crystal, space group, case, functional, remark, result
alpha-rubidium tetrafluoroaluminate, No. 127, "point defect Cd_Al, 1 of 4 replaced", DFT (LDA), -, net magnetic moment of the simulation cell (spin only) 0.999 Bohr magnetons; maximum spin magnetic moment on a single atom 0.194 Bohr magnetons
trigonal S₆Ti₂Zr, No. 164, "point defect Br_S (site 2 of 3), doped with 16.7% bromine", PW91, doubtful, net magnetic moment of the simulation cell (spin only) 0.000 Bohr magnetons; maximum spin magnetic moment on a single atom 0.000 Bohr magnetons
trigonal molybdenum sulfoselenide (MoSeS), No. 164, "point defect N_S (site 2 of 2), 1 of 12 replaced", r2SCAN+rVV10, doubtful, net magnetic moment of the simulation cell (spin only) 0.329 Bohr magnetons; maximum spin magnetic moment on a single atom 0.072 Bohr magnetons
TiSn2Se6, P-3m1, "In substituting for Sn, 12.5% In", PBE+D3(BJ), doubtful, net magnetic moment of the simulation cell (spin only) 0.977 Bohr magnetons
orthorhombic PtSe₄Sn, No. 74, "point defect Fe_Pt, 1 of 4 replaced", DFT-PBE, "doubtful: the moment doesn't fit the electron count, so bands are partly filled on this k-mesh", net magnetic moment of the simulation cell (spin only) 1.871 Bohr magnetons; maximum spin magnetic moment on a single atom 1.680 Bohr magnetons
beta-Si3N4, P63/m, "C substituting for N (site 1 of 2), 1 in 16", revTPSS, -, net magnetic moment of the simulation cell (spin only) 1 Bohr magnetons; maximum spin magnetic moment on a single atom 0.358 Bohr magnetons
hexagonal ordered W₀.₅Mo₀.₅Se₂, No. 187, "point defect Mo_Se× (next to 3 W), 24-atom supercell", rev-vdW-DF2, -, net magnetic moment of the simulation cell (spin only) 1.996 Bohr magnetons; maximum spin magnetic moment on a single atom 1.439 Bohr magnetons
trigonal ordered WS₀.₇₅Se₁.₂₅, No. 156, "point defect Cl_Se (site 1 of 5), doped with 6.67% chlorine", PBE+D3(BJ), doubtful, net magnetic moment of the simulation cell (spin only) 0.163 Bohr magnetons; maximum spin magnetic moment on a single atom 0.026 Bohr magnetons
zinc-blende BeSe, F-43m, "neutral H interstitial, 54-atom cell", DFT-r2SCAN, -, net magnetic moment of the simulation cell (spin only) 1 Bohr magnetons; maximum spin magnetic moment on a single atom 0.254 Bohr magnetons
Al4P3Sb, Amm2, "neutral Sb-on-Al antisite (next to 2 P and 2 Sb), 32-atom cell", LAK, doubtful, net magnetic moment of the simulation cell (spin only) 0.244 Bohr magnetons; maximum spin magnetic moment on a single atom 0.032 Bohr magnetons
ScGe2NbO8, I-4, "neutral Nb-on-Ge antisite (site 2 of 2), 24-atom cell", optB88-vdW, doubtful, net magnetic moment of the simulation cell (spin only) 0.000 Bohr magnetons; maximum spin magnetic moment on a single atom 0.000 Bohr magnetons
rutile-type vanadium difluoride, -, "point defect Hᵢ×, (001)-oriented, in-plane biaxial strain of +0.5%, supercell size 24 atoms", DFT-PBEsol, -, net magnetic moment of the simulation cell (spin only) 23 Bohr magnetons